Within r2SCAN, SrMgCu2Si2 in P-3m1, No. 164 (with the lattice vectors of SrMgPt2Si2) is found to have an electrical resistivity at 300 K of 21.5 uOhm cm.
Within HSE06, full-Heusler TaFe2Al in Fm-3m, No. 225 ((110) biaxial strain, ε = +0.8%) is found to have a calculated smallest valence-to-conduction band gap at the same k-point of 1.686 eV.